Computed values

formula; space group; system; functional; phonon thermal conductivity in the direction of highest conductivity at 300 K from HSE06 Boltzmann transport calculations [W m-1 K-1]; average isotopically pure lattice thermal conductivity at 300 K (BTE, HSE06) [W m-1 K-1]; Γ_4ph/Γ_total of heat-carrying modes (300 K, BTE, HSE06) [%]; phonon MFP at 50% of cumulative κL at 300 K from the HSE06 Boltzmann transport equation [nm]; κ_lat (a axis, 300 K, HSE06 BTE) [W m-1 K-1]; HSE06-BTE κl ∥ b at 300 K [W m-1 K-1]
NaCaWReO8; I-4; temperature: 300; HSE; 1.35; 1.26; 12.8; 7.9; 1.35; 1.35
K3InSb2; Ibam, orthorhombic; temperature: 300; HSE; 0.58; 0.51; 20.5; 6.7; 0.42; 0.58